Task: estimate the AM05+U result for BiSc₂O₂ [I4/mmm] (on the lattice of Y2BiO2).
Answer: near-Fermi-level density of states (DOS, window half-width ≈ 0.2 eV) 0.157 states/eV per atom

Task: estimate the rMS-RPBEl result for Fr₃HBrCl [C2/m].
Answer: mean atomic volume 50.2 Å³/atom

Q: What does Stillinger-Weber (force field) give for ordered Hg₀.₂₅Zn₀.₇₅S [Cm]?
A: The mean atomic volume is 21.2 Å³/atom.

Q: What does optB88-vdW give for HfSiCSn [P3m1]?
A: The near-Fermi-level density of states (DOS, window half-width ≈ 0.2 eV) is 0.579 states/eV per atom and the average Fermi velocity is 2.701 10⁵ m/s.

Task: estimate the DFT-PBEsol result for Pt₃Mo [Pmmn] (-1.6% biaxial strain in the (100) plane).
Answer: near-Fermi-level density of states (DOS, window half-width ≈ 0.2 eV) 0.675 states/eV per atom, strain-induced change in total energy 14.02 meV/atom and average in-plane stress (tensile positive) -9.795 GPa

Q: What does DFT-HSE06 give for ordered Mg₀.₅Zn₀.₅Se [R3m] (at 6 GPa)?
A: The calculated lowest direct band-gap energy E_dir is 3.130 eV.

Task: estimate the DFT-HSE06 result for SnIn₂MgAs₄ [I4̄2m] (at 0.5 GPa).
Answer: mean atomic volume 27.8 Å³/atom

Task: estimate the MACE-MPA-0 (machine-learned potential) result for NiAs-type AlP [P6₃/mmc] (remark: without LO-TO splitting).
Answer: ω_max(Γ) 290 cm^-1

Q: What does DFT-PBEsol give for CaCs₂I₄ [I4/mmm] (+0.8% biaxial strain in the (001) plane)?
A: The mean atomic volume is 49.8 Å³/atom.

Task: estimate the PET-OMat-S (machine-learned potential) result for BaC2 [C2/c].
Answer: mean atomic volume 23.9 Å³/atom

Task: estimate the DFT-r2SCAN result for ordered Mg₀.₁₂₅Cd₀.₈₇₅S₀.₁₂₅Se₀.₈₇₅ [P3m1] (-1.5% biaxial strain in the (0001) plane, other dimensions held).
Answer: lowest ω_opt(Γ) (< 0 if imaginary) 16.67 cm^-1

Task: estimate the SevenNet-0 (machine-learned potential) result for MnLaSi [P4/nmm] (on the lattice of LaMnGe).
Answer: lowest ω_opt(Γ) (< 0 if imaginary) 52.10 cm^-1

Q: What does PBEsol+SOC give for MnScAsO [P4/nmm] (+1% biaxial strain in the (001) plane, other dimensions held)?
A: The near-Fermi-level density of states (DOS, window half-width ≈ 0.2 eV) is 0.545 states/eV per atom, the maximum site-projected spin moment is 2.016 Bohr magnetons and the maximum absolute site-resolved orbital moment m_orb is 0.032 Bohr magnetons.

Q: What does DFT-HSE06 give for CoB [Pnma] (-1.5% biaxial strain in the (010) plane)?
A: The strain-induced change in total energy is 6.124 meV/atom and the average in-plane stress (tensile positive) is -9.026 GPa.

Q: What does PET-OMat-S (machine-learned potential) give for FeNi4Ge3 [P4/mmm] (remark: without LO-TO splitting)?
A: The ω_max(Γ) is 240 cm^-1.

Task: estimate the SCAN+rVV10 result for ZnRh₂Pd [I4̄m2].
Answer: mean atomic volume 13.6 Å³/atom

Q: What does SOGGA11 give for In2SeMoO8 [Cmmm]?
A: The ΔE_f is -1.00 eV/atom.

Q: What does DFT-PBEsol give for Na2CdGeSe2S2 [C2]?
A: The CBM effective mass is 0.45 m₀.

Task: estimate the vdW-DF-cx result for CuIr₃Sr₂ [R3̄m].
Answer: near-Fermi-level density of states (DOS, window half-width ≈ 0.2 eV) 1.020 states/eV per atom

Q: What does DFT-PBEsol give for ordered Ga₀.₇₅Al₀.₂₅P₀.₂₅As₀.₇₅ [R3m] (+2.4% biaxial strain in the (11-20) plane, other dimensions held) (remark: without LO-TO splitting)?
A: The ω_max(Γ) is 354 cm^-1.

Task: estimate the PET-MAD-S 1.6 (machine-learned potential) result for Li2RaGeSe4 [I-42m] (-0.8% biaxial strain in the (001) plane).
Answer: mean atomic volume 27.3 Å³/atom

Q: What does PET-MAD-S 1.6 (machine-learned potential) give for ordered HgS₀.₇₅Se₀.₂₅ [I4/mmm]?
A: The c44 is 23.79 GPa, the Poisson's ratio (Voigt–Reuss–Hill average) is 0.385, the aggregate compressional wave velocity V_P is 3.124 km/s, the transverse sound velocity v_t of the polycrystalline aggregate is 1.349 km/s and the Debye temperature derived from elastic moduli is 162.2 K.

Task: estimate the DFT-r2SCAN result for AlZn₂Ca [R3̄m].
Answer: ΔE_f -0.24 eV/atom

Task: estimate the DFT-PBEsol result for AuGeBi [P3m1] (remark: without LO-TO splitting).
Answer: ω_max(Γ) 158 cm^-1